Simulation summary

[evGW0@r²SCAN] monoclinic CuAgCdGeS2Te2 in C2, constrained to the CuAgCdSiS2Te2 lattice: theoretical smallest direct gap = 0.610 eV